Simulation summary

DFT-LDA predicts that KLaSe2 (R-3m) has a directionally averaged hole effective mass (harmonic mean) of 0.586 m₀.
DFT-LDA predicts that MgGa2Se2Te2 (P1) (remark: doubtful) has a directionally averaged hole effective mass (harmonic mean) of 0.307 m₀.
DFT (PBEsol) predicts that ScAgSe2 (P3m1) has a directionally averaged hole effective mass (harmonic mean) of 0.306 m₀, a Hill-averaged shear modulus G_H of 16.96 GPa, a Hill-averaged Young's modulus of 46.98 GPa, an elastic constant C11 of 93.35 GPa and an elastic constant C12 of 46.98 GPa.
DFT (r2SCAN) gives Mg2AgInS4 (Cm) (remark: doubtful) a directionally averaged hole effective mass (harmonic mean) of 0.941 m₀.
DFT (PBEsol) gives LiClF2 (R-3m) (remark: doubtful) a directionally averaged hole effective mass (harmonic mean) of 1.387 m₀.
DFT (PBEsol) gives Sr2Sc2Si2PN5 (P1) (remark: doubtful) a directionally averaged hole effective mass (harmonic mean) of 1.533 m₀.
DFT-LDA predicts that Sc2InGa2N5 (I4mm) has a directionally averaged hole effective mass (harmonic mean) of 0.598 m₀.
DFT (r2SCAN) gives LiYSe2 (P-3m1) a directionally averaged hole effective mass (harmonic mean) of 0.456 m₀.
optB88-vdW predicts that GaTaO4 (Cmmm) has a directionally averaged hole effective mass (harmonic mean) of 1.822 m₀.
hybrid DFT (HSE06) predicts that Zn2InPN4 (I-4) (remark: doubtful) has a directionally averaged hole effective mass (harmonic mean) of 0.928 m₀.
DFT (r2SCAN) gives SnGeSe4 (P-42c) a directionally averaged hole effective mass (harmonic mean) of 0.431 m₀, a Hill-averaged shear modulus G_H of 10.70 GPa, a Hill-averaged Young's modulus of 27.87 GPa, an elastic constant C11 of 38.03 GPa, an elastic constant C12 of 6.95 GPa and an elastic constant C13 of 23.92 GPa.
r²SCAN+D3(BJ) predicts that InGaSSe (R3m) has a directionally averaged hole effective mass (harmonic mean) of 0.331 m₀.